Calculations on gaseous GeH2Cl (name: chlorogermyl radical) with ωB97M-V//ωB97X-D3(BJ) yield a Ge 4p component of the MO hosting the attached electron after geometry relaxation of the anion of 53 %, a Ge 4s component of the MO hosting the attached electron after geometry relaxation of the anion of 20 %, a H 1s component of the MO hosting the attached electron after geometry relaxation of the anion of 13 %, a Cl 3p component of the MO hosting the attached electron after geometry relaxation of the anion of 12 % and a r.m.s. radius of the attached electron's orbital in the geometry-optimised anion of 1.9 angstrom.
With r²SCAN, we obtain for an O atom (neighbours Ga at 1.86 Å (which has 4 O), In at 2.22 Å (5 O), In at 2.24 Å (6 O); 2.43 Å from the defect) at an O vacancy (charge +1; the missing O was bonded to 2 In and 2 Ga; nearest metals In at 1.8 Å, Ga at 2.0 Å, In at 2.3 Å, Ga at 2.8 Å and Ga at 3.4 Å) in amorphous indium-gallium oxide (2:1 In:Ga) (remark: not checked against measurements; a learned potential made the glass; it may ionize in a larger cell; this form is never the stable one in HSE06) an A_iso(¹⁷O) of -80.0 MHz, a principal ¹⁷O hyperfine coupling constant of smallest magnitude of -70.0 MHz, a principal value of A(¹⁷O) with the second-largest magnitude of -71.0 MHz and a principal ¹⁷O hyperfine coupling constant of largest magnitude of -100 MHz.
With rev-vdW-DF2, we obtain for cyclo[C(CH₃)CH₂CH₂CHCH]* on Ir(211) (remark: this method missed its lab check) a ΔE_form (ref. CH₄(g) and H₂(g)) of 3.13 eV.
With HSE06-D3(BJ)//r²SCAN+rVV10, we obtain for the reaction [C2H5S]* + HfCp(NMe2)3 → NMe2* + [C2H5S]Hf(C5H5)(NMe2)2 (HfCp(NMe2)3 = (cyclopentadienyl)tris(dimethylamido)hafnium) at a full inhibitor layer of ethanethiol (bound by EtSH + OH* → C2H5S* + H2O; 3.3 per nm²), less one molecule per cell, on amorphous HfO₂ with 6.7 OH/nm² (simulation cell cross-section 1.19 nm²) (remark: not checked against measurements; one patch of a glass that a learned potential made; the separated products may be too high) an overall reaction energy, separated reactants to separated products of 0.27 eV.
With transition-state theory on rev-vdW-DF2//r²SCAN+rVV10, we obtain for the reaction O-H* + Ru(EtCp)2 → O-Ru(EtCp)* + EtCpH (Ru(EtCp)2 = bis(ethylcyclopentadienyl)ruthenium) at a full inhibitor layer of acetylacetone (enol) (bound by Hacac + OH* → C5H7O2* + H2O; 2.0 per nm²) on amorphous TiO2 with 4.1 OH per nm² (1.46 nm² cell, gas at 10 Pa) (remark: not checked against measurements; from a constrained structure, not a true saddle; one patch of a glass that a learned potential made; with estimated vibrations) an activation energy of the reaction from the adsorbed state, from the local Arrhenius slope at 250 °C of 2.90 eV, a base-10 logarithm of the unimolecular rate constant from the adsorbed state in s⁻¹ at 250 °C of -15.2, a log10(k_rev/s⁻¹) at 250 °C of 3.6 and a log10 of the reactive sticking probability at 250 °C of -25.3.
With transition-state theory on HSE06-D3(BJ)//r²SCAN+rVV10, we obtain for the reaction [C2H3O2]* + Mo(NMe2)4 → NMe2* + [C2H3O2]Mo(NMe2)3 (Mo(NMe2)4 = tetrakis(dimethylamido)molybdenum) at a full inhibitor layer of acetic acid (bound by AcOH + OH* → C2H3O2* + H2O; 3.4 per nm²) on amorphous SiO2 with 4.1 OH per nm² (1.45 nm² cell, gas at 10 Pa) (remark: not checked against measurements; an unconfirmed saddle; one patch of a glass that a learned potential made; the slab has a lower form; with estimated vibrations) an activation energy of the reaction from the adsorbed state, from the local Arrhenius slope at 250 °C of 0.59 eV, a base-10 logarithm of the unimolecular rate constant from the adsorbed state in s⁻¹ at 250 °C of 7.4, a log10(k_rev/s⁻¹) at 250 °C of 3.9 and a log10 of the reactive sticking probability at 250 °C of -10.7.
With PBEsol, we obtain for anatase TiO2 with 1 Ba for Ti and 2 interstitial H in 16 formula units (lowest arrangement found, stress-free, space group C2, the ideal anatase cell's axes a ≤ b) (remark: the same calculation in r2SCAN+rVV10 missed its lab check) an a-axis soft-mode frequency of 249 1/cm, a soft TO mode frequency for E ∥ b of 249 1/cm, a soft-mode frequency ω_s in the c direction of 276 1/cm, a soft-mode fraction of the ionic dielectric constant along a of 0.23, a relative contribution of the soft mode to the lattice dielectric constant along b of 0.23 and a soft-mode share of the c-axis lattice permittivity of 0.12.
With optB86b-vdW on r²SCAN geometries, we obtain for Ni solute in W₂C (P3̄1m) (rich limits from the elemental reference phases or the onset of spontaneous vacancy formation, neglecting secondary compound phases) (remark: the same calculation in r2SCAN missed its lab check) a Q (V_W mechanism, equilibrium, W-rich, from the most stable site) of 4.18 eV and an activation energy for W-vacancy-mediated diffusion at equilibrium under C-rich conditions, referenced to the most stable site of 4.10 eV.
Calculations on the carbon-oxygen pair (C_Al–Oᵢ) in corundum (Al₂O₃) (charge +1, C1 symmetry, local vibrational mode: the 2nd highest of 4, shared by the defect's C and O) with HSE06 at r²SCAN's lattice (remark: its lab check passed, but had no case like this) yield a harmonic frequency of 1160 1/cm.
With ωB97M-V//ωB97X-D3(BJ), we obtain for the gas-phase dissociation NEtMe⁻ → CH3CH2NCH2 + H⁻ (parent molecule: ethylmethylaminyl radical) (remark: not checked against measurements) an E_diss at 0 K of 1.28 eV.
With PBEsol, we obtain for rock-salt MgO with 4 Be for Mg in 16 formula units (one quasi-random cell, (001) film at -1% biaxial strain, space group P1, pseudocubic axes a ≤ b) (remark: the same calculation in PBEsol on the r2SCAN+rVV10 structure missed its lab check) an electronic dielectric constant along a of 3.18, an optical dielectric constant along the b axis of 3.19 and a cc component of the high-frequency dielectric tensor ε_∞ of 3.20.
Calculations on CH₃CH₂C(O)CHCHCHCH* + O* → CH₃CHC(O)CHCHCHCH* + OH* on Ni(111) with optB88-vdW//rev-vdW-DF2 (remark: the same calculation in rev-vdW-DF2 missed its lab check; the barrier may be too low, as DFT didn't follow the whole path) yield an activation energy relative to the separately adsorbed reactants of 0.81 eV.